Simulation summary

| formula | symmetry | system | method | remark | result |
|---|---|---|---|---|---|
| osmium | P6_3/mmc | H interstitial, ground-state configuration, H adjacent to 6 Os | DFT (r2SCAN) | - | H vibrational energy ħω (lowest of three modes, frozen host lattice) 95 meV; energy quantum of the second-highest of the three localised hydrogen vibrations with the host held fixed 118 meV; highest H vibrational frequency ħω in the rigid-lattice approximation 118 meV |
| gaseous CuH2 | - | name: copper dihydride | binary-encounter-Bethe (BEB) theory on Hartree-Fock orbitals with an ωB97M-V threshold | not checked against measurements; its ionization threshold is unsure; Hartree-Fock's electronic state may differ from DFT's | total electron-impact ionization cross section at 10 eV 0.0101 Å²; total electron-impact ionization cross section at 12 eV 0.228 Å²; total electron-impact ionization cross section at 15 eV 0.850 Å²; total electron-impact ionization cross section at 20 eV 1.74 Å²; total electron-impact ionization cross section at 30 eV 2.94 Å²; total electron-impact ionization cross section at 50 eV 3.82 Å² |
| vapor-phase ligand metathesis of TiCl4 with SiH2Cl2 giving TiHCl3 and SiHCl3 | - | - | PBE0-D3(BJ)//ωB97X-D3(BJ) | not checked against measurements | 298 K reaction enthalpy 80.4 kJ mol⁻¹ |
| Ge in place of one Si atom in the top plane of the Si-terminated hexagonal MoSi2(10-11) surface | - | - | r²SCAN+rVV10 on rescaled rev-vdW-DF2 geometries | the same calculation in rev-vdW-DF2 missed its lab check on pure metals | Ge_Si defect formation energy with chemical potentials from solid Ge and solid Si -0.19 eV; ΔE_seg (this site minus the equivalent site at 4.5 Å depth) -0.84 eV |
| Ru interstitial in carbon-doped oxide (SiCOH) with CH3:Si = 2:3 | - | E_F at midgap | DFT (r2SCAN) | not checked against measurements; the glass is a bond-switching model | lowest-energy charge state 0.00 e |
| amorphous InGaO_x (In/Ga = 1/5) | - | In atom (bonded to 6 O; 2.50 Å from the defect) at interstitial H (charge -1; as a hydroxyl; nearest metals Ga at 2.5 Å, In at 2.5 Å, Ga at 2.5 Å, Ga at 2.8 Å and In at 2.9 Å) | LAK on r²SCAN geometries | such values missed their lab check, which had only other elements; a learned potential made the glass; metals trap two of the electrons, and in HSE06 such forms are almost never as stable as charge +1 | ¹¹⁵In quadrupolar coupling constant C_Q -403 MHz |
| clean Rh(111) | - | reaction aniline → C6H6N* + H* (by C-H scission), lateral cell area 0.99 nm², under 10 Pa of gas | transition-state theory on rev-vdW-DF2//r²SCAN+rVV10 | this method missed its lab check on sticking probabilities; its electronic state is in doubt; r2SCAN+rVV10's magnetism here may be an artefact; with estimated vibrations | decadic logarithm of the rate coefficient in s⁻¹ for reaction out of the adsorbed state at 250 °C 3.5 |
| anatase TiO2 with 1 Sn for Ti in 8 formula units | - | (101) film at +2% biaxial strain, space group Cm, the ideal anatase cell's axes | PBEsol on r²SCAN+rVV10 geometries | this method missed its lab check | electronic dielectric constant along a 6.54; relative permittivity at optical frequencies for E ∥ b 6.25; ε_∞ along c 5.97 |
| N vacancy near the SiO2/Si3N4 interface | - | d = 6.2 Å from interface 2 into a-Si3N4, local coordination 3 × Si | DFT (r2SCAN) | one site in one model; the same calculation in HSE06 missed its lab check | effective Hubbard correlation energy U of the defect at charge -1 0.27 eV; effective Hubbard correlation energy U of the defect at charge -2 0.17 eV |
| Al(CH3)2Cl adsorbed on the Al/Ir-terminated IrAl(110) surface | - | - | RPBE//rev-vdW-DF2 | the same calculation in rev-vdW-DF2 missed its lab check | energy of adsorption (negative = exothermic) -0.87 eV; ΔE_f [Al(s), CH4(g), HCl(g), H2(g) reference] -0.62 eV |
| SnCl3(OH)⁻(g) → SnCl3⁻(g) + OH(g) | - | - | ωB97M-V//ωB97X-D3(BJ) | not checked against measurements | ΔE of dissociation at 0 K 1.76 eV |
| gas-phase dissociative electron attachment e⁻ + InH2(NHtBu) → InH(NHtBu) + H⁻ | - | - | B2GP-PLYP-D3(BJ)//ωB97X-D3(BJ) | not checked against measurements | thermochemical threshold E_th(0 K) 2.44 eV |